First-principles data

Compound  Symmetry  Functional  Magnetocrystalline anisotropy constant [MJ/m³]  MAE [meV per magnetic atom]  Magnetic anisotropy field HK [T]  κ (magnetic hardness)  Upper bound on (BH)_max [kJ/m³]  Spin magnetisation [T]
CoRhPd intermetallic  Cmcm, #63  r2SCAN+SOC  2.08  0.52  5.2  1.62  198  1.00